crystal  system  method  remark  result
amorphous In-Zn oxide (In:Zn = 1:5)  Zn atom (bonded to 5 O at 2.02 to 2.29 Å), defect-free, quenched sample 3  r2SCAN  such values missed their lab check; a learned potential made the glass  QCC C_Q for Zn-67 9.7 MHz; EFG tensor asymmetry 0.34
a-In-Zn-O (cation ratio In:Zn = 5:1)  Zn atom (bonded to 4 O at 1.84 to 2.05 Å), sample 4, generated by quenching, no defect introduced  HSE06 on r²SCAN geometries  such values missed their lab check; a learned potential made the glass  QCC C_Q for Zn-67 -27.2 MHz